Computed values

Ca2Au6Ga [P-3m1] by r²SCAN → width of hyperbolic range 0.00 eV, mean interband ε2 from 800 to 2500 nm 45
AuSc4TeSe2 [P2/m] by r²SCAN → width of hyperbolic range 0.00 eV, mean interband ε2 from 800 to 2500 nm 25
La2Pd3Zn2 [Cmcm] by r²SCAN → width of hyperbolic range 0.00 eV, mean interband ε2 from 800 to 2500 nm 43
Ca2IrZn3Ga4 [P-4m2] by r²SCAN → width of hyperbolic range 0.00 eV, mean interband ε2 from 800 to 2500 nm 37